Computed values

Mn3VCl8 [R-3m] by r2SCAN+U+rVV10 -> valence-band separation Ev1 − Ev2 within the VBM spin channel 0.01 eV
monoclinic Mn5MgSe6 [C2/m] by r²SCAN -> valence-band separation Ev1 − Ev2 within the VBM spin channel 0.00 eV
monoclinic TiCoBi2O6 [Pm] by r2SCAN+U -> valence-band separation Ev1 − Ev2 within the VBM spin channel 0.38 eV
orthorhombic Ti3O5 [Cmc2_1] by r2SCAN+U -> valence-band separation Ev1 − Ev2 within the VBM spin channel 0.00 eV
NaMnAs2O7 [C2] by r2SCAN+U -> valence-band separation Ev1 − Ev2 within the VBM spin channel 1.02 eV
tetragonal FeOF [P4_12_12] by r2SCAN+U -> valence-band separation Ev1 − Ev2 within the VBM spin channel 0.16 eV
monoclinic WGd2O6 [C2/c] by r²SCAN -> valence-band separation Ev1 − Ev2 within the VBM spin channel 0.13 eV
cubic RhZnBa2O6 [Fm-3m] by r²SCAN -> valence-band separation Ev1 − Ev2 within the VBM spin channel 0.09 eV